- K2Sn3O7 [Pnma], (001)-oriented surface: DFT-r2SCAN ionization potential (IP) 5.34 eV
- Ruddlesden–Popper Sr3Ti2O7, (001)-oriented surface: r2SCAN+U ionization potential (IP) 4.04 eV
- LaCO [C2/m], (11-1)-oriented surface: r2SCAN+rVV10 ionization potential (IP) 5.57 eV
- ringwoodite (Mg2SiO4), (100)-oriented surface: DFT-r2SCAN ionization potential (IP) 7.74 eV